{"formula": "Ni2AlP", "sg": "P21/c", "case": "(010) surface, 8.2 Å film", "xc": "vdW-DF3-opt1", "remark": "doubtful: it includes the strain energy of another functional's geometry", "surface energy [J/m²]": 1.74}
{"formula": "NiCo2TaSi5(11-20) surface", "sg": "No. 156", "case": "5.7 Å film", "xc": "r²SCAN", "remark": "doubtful: it includes the strain energy of another functional's geometry", "surface energy [J/m²]": 2.06}